With r²SCAN, we obtain for V6Ge2B [P-62m, no. 189] an electrons per atom (filled shells, B 2p) of 2.7 and a band centre from the Fermi level (filled shells, B 2p) of -3.41 eV.